Simulation summary

reaction AlH2(Me-amd)* → AlH(Me-amd)* + H* on Al-terminated NiAl(100), Me-amd: N,N'-dimethylacetamidinate
functional: rev-vdW-DF2
d_TS(Al-H), breaking bond: 2.46 Å
ν_imag of the transition state (magnitude, slab frozen): 644 cm^-1
q_ads(TS), net Bader charge: -2.81 e
ZPE correction to E_a,fwd: -0.09 eV

the reaction AlHCl* → AlCl* + H* on Al/Ru-terminated RuAl(110)
functional: rev-vdW-DF2
d_TS(Al-H), breaking bond: 2.45 Å
ν_imag of the transition state (magnitude, slab frozen): 355 cm^-1
q_ads(TS), net Bader charge: 0.75 e
ZPE correction to E_a,fwd: -0.04 eV

reaction AlH2(dmap)* → AlH(dmap)* + H* on Al/Cu-terminated η2-CuAl(001) (axes b < c < a), dmap: 1-dimethylamino-2-propoxide
functional: rev-vdW-DF2
d_TS(Al-H), breaking bond: 2.87 Å
ν_imag of the transition state (magnitude, slab frozen): 194 cm^-1
ZPE correction to E_a,fwd: -0.07 eV